Calculated properties

We ran an index that was given by hand on LaIrSi₃ (I4mm, No. 107) (gap: HSE06) (remark: with an index that was given by hand) and found that its mask's difference in best focus between two pitches is 14.5 nm, its thickness for an optical density of 3 at 193 nm is 48 nm, its contrast of the mask's dense lines is 91.9 %, its film's refractive index n at 193 nm is 0.90 and its film's extinction coefficient k at 193 nm is 2.34.